Computed values

Formula	Space group	Case	Functional	Remark	Result
zinc telluride	No. 216	tensile axis ∥ [100], all other σij = 0	DFT (r2SCAN)	past the first instability in r2SCAN	volume change at 30% tensile strain 14.4 %; volume change at 32.5% tensile strain 16.1 %; volume change at 35% tensile strain 17.8 %; volume change at 37.5% tensile strain 19.5 %; volume change at 40% tensile strain 21.0 %; volume change at 42.5% tensile strain 21.6 %
amorphous Ga2O3	-	Ga atom (bonded to 4 O; 2.92 Å from the defect) at interstitial H (charge -1; as H on metal; nearest metals Ga at 1.5 Å, Ga at 2.2 Å, Ga at 2.7 Å, Ga at 2.8 Å and Ga at 2.9 Å)	HSE06 on r²SCAN geometries	such values missed their lab check; a learned potential made the glass; usually not the lowest form at this charge	NQCC C_Q for Ga-71 40.0 MHz